DFT results

Within r2SCAN, Sn$_{7}$Ga$_{8}$NiF$_{40}$ (space group P1, #1) is found to have a ρ of 4.82 g/cm3, a formation energy ΔE$_{cp}$ relative to the most competing phases of 30 meV/atom and an E$_{coh}$ of 4.18 eV/atom. The (1-12) surface of Y4Al4O11 (space group P1) was studied in r2SCAN, where its surface energy per unit area equals 1.53 J/m². Within r2SCAN, NiK$_{2}$As$_{2}$ (space group Cmcm, #63) is found to have a net magnetization of 0.00 Bohr magnetons per atom. The (010) surface of MgZn3O4 (space group Cm) was studied in the study of adsorption in HSE06+D4 (starting from r²SCAN's structures), where its energy of adsorption of CO from the D4-corrected HSE06 hybrid functional equals -0.67 eV. Within r2SCAN, 2H-SiC (space group P63mc) (no spin) is found to have a ρ of 3.22 g/cm3 and an E$_{coh}$ of 6.43 eV/atom. When SiC (2H wurtzite, P63mc) is measured, the density is 3.2 g/cm³ (single crystal, X-ray density, X-ray diffraction). When SiC (phase not stated) is measured, the cohesive energy is 6.34 eV per atom (bulk 3D crystal). Within r2SCAN, AuMo$_{24}$Si$_{7}$ (space group Im$\bar{3}$, #204) is found to have a compression modulus of 265 GPa. Within r2SCAN, a Rh$_{3}$Ca$_{2}$P$_{3}$(017) slab (space group Immm, #71) is found to have a surface energy per unit area of 1.05 J/m². Within r2SCAN, Au at infinite dilution in Hf$_{8}$C$_{4}$N (space group R$\bar{3}$m, #166) is found to have a solution enthalpy ΔH$_{sol}$ of gold of 1.98 eV, a solution energy of Au at the solubility limit of 3.38 eV and an Au solute misfit volume ΔV of -1.8 Å^3. Ne$_\text{i}$ in pyrite-type PtN$_{2}$ was studied in r2SCAN, where its binding energy for single-Ne insertion equals -9.50 eV, its volume change on inserting one Ne atom equals 13.8 Å^3 and its Δμ$_{tot}$ of the cell upon incorporation of a single Ne atom equals 0.00 μ_B. LaAlTeO6 (space group P-31c) was studied in HSE06 with spin-orbit coupling, where its difference between the direct and fundamental band gaps (HSE06+SOC) equals 0.17 eV and its E$_{g}$(HSE06) − E$_{g}$(HSE06+SOC) equals 0.00 eV. a Mn$_{2}$ScB$_{2}$(110) slab (space group I4/mmm, #139) was studied in r2SCAN, where its surface energy per unit area equals 2.32 J/m². Within r²SCAN+rVV10, Mg3ZnTe4 (space group P-4m2) is found to have a ρ of 4.21 g/cm3, a formation energy ΔE$_{cp}$ relative to the most competing phases of 13 meV/atom and an E$_{coh}$ of 3.04 eV/atom. The (10-10) surface of Zr6ZnTe2 (space group P-62m) was studied in r2SCAN, where its surface energy per unit area equals 1.34 J/m². Cd$_\text{i}$ in HgMgSeS (space group R3m, #160) was studied in r²SCAN+rVV10 (remark: with one Hg atom pushed out of its site), where its volume change on inserting one Cd atom equals 23.5 Å^3. ordered Mg$_{0.25}$Hg$_{0.75}$Se (space group P$\bar{4}$3m, #215) was studied in the study of doping limits (r²SCAN+rVV10, against HSE06's band edges), where its n-type doping limit below the conduction band minimum equals -0.57 eV and its p-type doping limit relative to the valence band maximum equals 0.07 eV. Within DD-r²SCANH with spin-orbit coupling, ordered Cd$_{0.75}$Zn$_{0.25}$Se (space group P$\bar{4}$3m, #215) is found to have a calculated band gap E$_{g}$ of 1.91 eV.